With transition-state theory on optB88-vdW//r²SCAN+rVV10, we obtain for the reaction aniline → NHPh* + H* (by N-H scission, opening one of the surface's Si-O bonds) on α-cristobalite SiO2(101) with a surface NH2 density of 4.9 nm⁻² (1.63 nm² cell, gas at 10 Pa) (remark: r2SCAN+rVV10 missed its lab check on sticking probabilities; the slab has a lower form; the surface is metastable, as it has a lower form; with estimated vibrations) a log10(k/s⁻¹) from the adsorbed state at 250 °C of -8.5.
Calculations on the reaction N-H* + Ru(tmm)(CO)3 → N-Ru(CO)3(tmm·H)* (Ru(tmm)(CO)3 = tricarbonyl(trimethylenemethane)ruthenium) at a full inhibitor layer of trichloro(propyl)silane (bound by Si(nPr)Cl3 + H* → SiC3H7Cl2* + HCl; 2.6 per nm²), less one molecule per cell, on amorphous Si3N4 with surface densities of 4.3 NH2 and 4.3 NH per nm² (1.16 nm² cell, gas at 10 Pa) with transition-state theory on rev-vdW-DF2//r²SCAN+rVV10 (remark: not checked against measurements; from a constrained structure, not a true saddle; its edge-sharing tetrahedra may be unusually reactive; one patch of a glass that a learned potential made; the slab has a lower form; the true top may be higher; with estimated vibrations) yield a log10(k/s⁻¹) from the adsorbed state at 250 °C of -2.8.
With transition-state theory on rev-vdW-DF2//r²SCAN+rVV10, we obtain for the reaction Mo(CO)6 → Mo(CO)5* + CO at a full inhibitor layer of methanesulfonic acid (bound by MeSO3H + OH* → CH3SO3* + H2O; 3.6 per nm²) on amorphous Al2O3 film surface with an areal OH density of 7.2/nm² (1.11 nm² cell, gas at 10 Pa) (remark: not checked against measurements; an unconfirmed saddle; one patch of a glass that a learned potential made; the slab has a lower form; with estimated vibrations) a log10(k/s⁻¹) from the adsorbed state at 250 °C of -13.4.
Calculations on the reaction [C6H6N]* + MoO2Cl2 → Cl* + [C6H6N]MoO2Cl at a full inhibitor layer of aniline (bound by aniline + OH* → C6H6N* + H2O; 4.2 per nm²), less one molecule per cell, on amorphous HfO2 film surface with an areal OH density of 6.7/nm² (1.19 nm² cell, gas at 10 Pa) with transition-state theory on optB88-vdW//r²SCAN+rVV10 (remark: not checked against measurements; from a constrained structure, not a true saddle; one patch of a glass that a learned potential made; the constraint may raise the top; with estimated vibrations) yield a log10(k/s⁻¹) from the adsorbed state at 400 °C of 5.3.
Calculations on the reaction Ti(NMe2)4 → Ti(NMe2)3* + NMe2* (Ti(NMe2)4 = tetrakis(dimethylamido)titanium) on Ru (0001), bare (1.01 nm² cell, gas at 10 Pa) with transition-state theory on rev-vdW-DF2//r²SCAN+rVV10 (remark: this method missed its lab check on sticking probabilities; crowded by its periodic images; with estimated vibrations) yield a log10(k/s⁻¹) from the adsorbed state at 250 °C of 6.7.
Calculations on the reaction [C2H5O]* + HfCl4 → Cl* + [C2H5O]HfCl3 at a full inhibitor layer of ethanol (bound by EtOH → C2H5O* + ½ H2; 6.7 per nm²) on bare W(110) (1.48 nm² cell, gas at 10 Pa) with transition-state theory on rev-vdW-DF2//r²SCAN+rVV10 (remark: not checked against measurements; a higher saddle may lie on the way; a lower path may exist; an unconfirmed saddle; with estimated vibrations) yield a log10(k/s⁻¹) from the adsorbed state at 250 °C of -7.0.